Task: estimate the DFT-PBEsol result for CaCuO2 [P2_1/m, #11] (P = 2 GPa).
Answer: D(E) averaged from about 0.2 eV below to about 0.2 eV above E_F 0.247 states/eV per atom

Q: What does GFN1-xTB (tight binding) give for moissanite-6H (silicon carbide) (applied [11-20]–[1-100] shear of +5.4%)?
A: The orientationally averaged effective hole mass (harmonic average) is 0.980 mₑ, the energy difference ΔE with respect to the unstrained lattice is 14.05 meV per atom and the stress in shear is 7.384 GPa.
When SiC (6H, P63mc) is measured, the hole mass is 1 m_e (p-type, Hall measurements).